LAK on r²SCAN geometries run on amorphous InGaZnO4, Zn atom (bonded to 4 O; 2.86 Å from the defect) at an O vacancy holding one H (charge +1; as H on metal; the missing O was bonded to 1 In, 1 Ga and 2 Zn; nearest metals Zn at 2.1 Å, Ga at 2.1 Å, In at 2.1 Å, Zn at 2.3 Å and Zn at 3.3 Å) (remark: such values missed their lab check; a learned potential made the glass) finished: quadrupole coupling C_Q of ⁶⁷Zn = 22.2 MHz